Simulation summary

BaLa₃S₄ (barium lanthanum sulfide) (No. 194); r2SCAN+rVV10; shear modulus 38.4 GPa; Young's modulus 98.2 GPa; Poisson ratio 0.28; density 5.30 g/cm³; hydrostatic bulk modulus 74.4 GPa; universal anisotropy index 0.51